{"formula": "clean Cu(111)", "case": "reaction EtSH → SEt* + H* (dissociative adsorption), lateral cell area of 0.88 nm²", "xc": "r²SCAN+rVV10", "zero-point correction to the activation barrier (from the adsorbed state) [eV]": -0.14, "zero-point correction to the transition-state energy (relative to the separated reactants) [eV]": -0.12, "zero-point correction to the adsorption energy before reaction [eV]": 0.03, "zero-point correction to the reaction energy (from the separated reactants to the product) [eV]": -0.03}
{"formula": "Al2Br6 crystal", "case": "molecular solid crystallizing in P21/c, primitive cell containing 2 formula units", "xc": "rev-vdW-DF2", "density [g/cm³]": 3.414, "lattice constant along the unique axis [Å]": 6.920, "lowest optical phonon wavenumber at Γ [cm-1]": 28}
{"formula": "silicon", "case": "complex formed by a tin substitutional and an aluminum substitutional, most stable geometry for each charge state", "xc": "DD-r²SCAN", "remark": "the pair may not be bound", "transition level above valence band (0/-1) [eV]": 0.21, "pressure coefficient of the transition level's height above the valence band (0/-1) [meV/GPa]": -1, "pressure coefficient of the transition level's depth below the conduction band (0/-1) [meV/GPa]": -16}
{"formula": "Σ21 (111) twist grain boundary in fcc Au", "xc": "r2SCAN meta-GGA", "shortest Au-Au distance [Å]": 2.73}